Computed values

We ran transition-state theory on r2SCAN+rVV10 with PBEsol's prefactor on a single zinc adatom at an A-type step, with its square microfacet, on Pd(111) (remark: this method missed its lab check on barriers; the slab's magnetism may be an artefact) and found that its rate per path of hopping on the terrace (25 °C) is 1.6e+10 s⁻¹ and its rate per path of hopping on the terrace (100 °C) is 4.3e+10 s⁻¹.
When a shorted capacitor of polar (Pca21) ZrO2 (001) between Ti-ended TiN(111) electrodes (10 cation planes thick, rock-salt TiN strained to fit the film, abrupt single-domain model, polarization counted from cubic fluorite) is calculated with RPBE on r2SCAN+rVV10 geometries (remark: not checked against measurements; a band edge is near the Fermi level in r2SCAN+rVV10, so carriers may spill into the film), the out-of-plane electric field in the film (negative if it opposes the polarization) is -2.7 MV/cm.
We ran binary-encounter-Bethe (BEB) theory on G0W0 levels//ωB97X-D3(BJ) on gaseous GaCl2(StBu) (name: (tert-butanethiolato)dichlorogallium) (remark: not checked against measurements) and found that its electron-impact ionization rate coefficient (Maxwellian electrons, kT = 2 eV) is 5.1e-16 m³/s, its electron-impact ionization rate coefficient (Maxwellian electrons, kT = 3 eV) is 4.6e-15 m³/s, its electron-impact ionization rate coefficient (Maxwellian electrons, kT = 5 eV) is 3.2e-14 m³/s and its electron-impact ionization rate coefficient (Maxwellian electrons, kT = 10 eV) is 1.7e-13 m³/s.
We ran binary-encounter-Bethe (BEB) theory on G0W0 levels//ωB97X-D3(BJ) on gaseous Nb(iPr)F4 (name: tetrafluoro(isopropyl)niobium) (remark: not checked against measurements) and found that its total electron-impact ionization cross section at 100 eV is 16.9 Å², its total electron-impact ionization cross section at 200 eV is 14.6 Å², its total electron-impact ionization cross section at 500 eV is 9.17 Å² and its total electron-impact ionization cross section at 1000 eV is 5.72 Å².
We ran rev-vdW-DF2 on an ordered monolayer of the thiol C10H5F17S (R-SH → RS* + H*, R = 1H,1H,2H,2H-perfluorodecyl, H* on a surface anion) on clean monoclinic ZrO₂(001) (areal density 1.86 nm⁻², 1-molecule supercell) (remark: this kind of calculation missed its lab check) and found that its monolayer thickness (from the uncoated surface's top atom to the molecules', not counting H) is 8.2 Å.
When substitutional Hf on the Si site at the 90° Shockley partial dislocation in Si (#227) (Burgers vector 1/6⟨112⟩, line along ⟨110⟩, glide plane (111), core structure: glide set, with the single-period reconstruction, one defect per 15.4 Å of line) is calculated with dielectric-dependent r2SCAN hybrid on r2SCAN geometries (remark: the same calculation in r2SCAN missed its lab check), the binding energy to the dislocation (positive if they attract, charge 0) is 1.73 eV.
When a Cl_O center in rutile SnO₂ (defect charge +1, conc. 1E20 cm-3, temp. 300 K, relaxation-time approx., w/o free-carrier scattering) is calculated with HSE06 (partly with r2SCAN force constants) + T-matrix and Boltzmann transport (remark: the same calculation in r2SCAN missed its lab check on dopants that give free carriers; the defect's scattering is probably a little low; rough, as an atom is too loosely held to be harmonic), the phonon frequency (below which 50% of the heat is carried) is 2.8 THz and the phonon mean free path (below which 50% of the heat is carried) is 77 nm.
When the elementary step SiHCl₃* → SiHCl₂* + Cl* on the Cl-precovered (7.9 per nm²) Si-terminated TaSi₂(101̄2) surface (lateral cell area: 1.53 nm²) is calculated with RPBE//rev-vdW-DF2 (remark: the layer has a lower arrangement that the search missed; the surface itself rearranges; counts from the reactant's rearranged layer; the top may be too high, as its layer is in a higher form than the reactant's; may include a further rebuilding of the surface; it binds differently on the clean surface), the energy of the transition state less that on the clean surface, both relative to the gas is 2.26 eV.